Computed values

Q: What does optB86b-vdW give for a (0 1 0) slab of LaYCo2 (#38) (10.0-Å-thick slab)?
A: The density of states within about 0.2 eV of the Fermi level is 1.084 states/eV per atom.

Task: estimate the HSEsol result for a (10-10) slab of Au5Cu (#189) (8.5-Å-thick slab) (remark: doubtful).
Answer: density of states within about 0.2 eV of the Fermi level 0.222 states/eV per atom

Q: What does HSE give for a (1 1 0) slab of RuCrP2 (#26) (8.1-Å-thick slab)?
A: The density of states within about 0.2 eV of the Fermi level is 0.113 states/eV per atom, the spin polarisation near the Fermi level is 15.19 % and the largest spin moment on one atom is 3.239 μB.

Q: What does r²SCAN give for a (1 1 0) slab of W5Mo (#12) (12.0-Å-thick slab)?
A: The density of states within about 0.2 eV of the Fermi level is 0.665 states/eV per atom.

Task: estimate the r²SCAN result for a (1 0 0) slab of LaAu2GaSn (#129) (9.1-Å-thick slab).
Answer: density of states within about 0.2 eV of the Fermi level 0.572 states/eV per atom

Task: estimate the HSE result for a (11-20) slab of YMnC2 (#194) (6.7-Å-thick slab).
Answer: density of states within about 0.2 eV of the Fermi level 0.106 states/eV per atom and spin polarisation near the Fermi level -82.81 %

Task: estimate the GGA-PBEsol result for a (10-10) slab of Mn5Si (#189) (7.3-Å-thick slab) (remark: doubtful).
Answer: density of states within about 0.2 eV of the Fermi level 0.932 states/eV per atom, spin polarisation near the Fermi level -3.38 % and largest spin moment on one atom 2.821 μB

Task: estimate the HSEsol result for a (1 0 0) slab of SrPdSi3 (#107) (8.5-Å-thick slab) (remark: doubtful).
Answer: density of states within about 0.2 eV of the Fermi level 0.283 states/eV per atom

Q: What does r²SCAN give for a (11-20) slab of Hf2ZrN2 (#160) (6.4-Å-thick slab)?
A: The density of states within about 0.2 eV of the Fermi level is 0.721 states/eV per atom.

Task: estimate the rVV10 result for NbMo2S2Se4 (Cm).
Answer: density of states within about 0.2 eV of the Fermi level 0.427 states/eV per atom

Task: estimate the GGA-PBEsol result for a (10-11) slab of Sc2Hf2Zr (#166) (8.2-Å-thick slab).
Answer: density of states within about 0.2 eV of the Fermi level 1.415 states/eV per atom

Q: What does HSE12s give for the (110) surface of MgTiAu4 (P4/mmm) (9.6 Å film)?
A: The density of states within about 0.2 eV of the Fermi level is 0.453 states/eV per atom.

Q: What does GGA-PBEsol give for the (10-10) surface of Mg3Sc3Pd2Au (P-62m) (6.2 Å film)?
A: The density of states within about 0.2 eV of the Fermi level is 0.947 states/eV per atom.

Task: estimate the HSE result for ScPtGaAl (#36).
Answer: density of states within about 0.2 eV of the Fermi level 0.283 states/eV per atom

Q: What does HSEsol+SOC give for a (1 0 0) slab of MoPt2 (#71) (6.9-Å-thick slab)?
A: The density of states within about 0.2 eV of the Fermi level is 0.600 states/eV per atom.

Task: estimate the HSE12s result for the (110) surface of CoFe (Pm-3m) (5.9 Å film).
Answer: density of states within about 0.2 eV of the Fermi level 0.118 states/eV per atom, spin polarisation near the Fermi level 60.72 % and largest spin moment on one atom 3.479 μB